First-principles data

crystal & symmetry & case & theory & result & experimental value \\
\hline
wurtzite AlN & P63mc & - & HSE06@PBE & theoretical band-gap energy 5.55 eV & band gap 5.9 eV \\
monoclinic TaW2Mo3 & No. 6 & uniaxially strained by -0.75% along [100] & EAM (force field) & V/N 16.0 Å3/atom & - \\
orthorhombic IrSbSe & No. 29 & - & PBEsol & V/N 19.7 Å3/atom & - \\
hexagonal IrCoGe & No. 194 & - & rSCAN & DOS within ~0.2 eV of EF 0.646 states/eV per atom & - \\
orthorhombic MgPdF4 & No. 65 & under biaxial strain of +1% in the (010) plane & PET-MAD-S 1.6 (machine-learned potential) & V/N 12.5 Å3/atom & - \\
LaYGa2O6 & P4/mmm & at 6 GPa & PBE & electron band mass 0.56 mₑ & - \\
TeMoO6 & P4/mmm & - & PET-OMAD-S (machine-learned potential) & Voigt–Reuss–Hill shear modulus 109.1 GPa; Hill Young's modulus EH 266.9 GPa; elastic stiffness c11 500.9 GPa; elastic stiffness c12 1.07 GPa; elastic stiffness c13 -6.74 GPa; elastic stiffness c33 470.3 GPa & - \\
cubic Na2CdSi & No. 216 & - & PET-MAD-S 1.6 (machine-learned potential) & lowest optical-branch frequency at the BZ center (negative for an imaginary mode) 135.1 1/cm & - \\